Simulation summary

With r²SCAN ΔSCF on r²SCAN+rVV10 geometries, we obtain for a surface Si atom (bonded to 3 Si, and to O of the adsorbate; 0.3 Å below the adsorbate-free surface's top heavy atom) beside reacted WOCl4 (split into Cl2OW (on Si) and 2 × Cl (on Si)) on clean Si(100)-p(2×2) with buckled dimers (at a coverage of 0.85/nm²) (remark: its lab check passed, but had no case like this; other products may be lower) a Si 2p3/2 core-level binding energy (CLBE, from the surface's pre-adsorption vacuum level, aligned to one measured peak) of 105.50 eV, a Si 2p3/2 relative binding energy (substrate line set to zero) of 1.25 eV, a Si 2p3/2 initial-state shift vs. the substrate line of 1.03 eV and a final-state component of the Si 2p3/2 CLS (referenced to the substrate line) of 0.22 eV.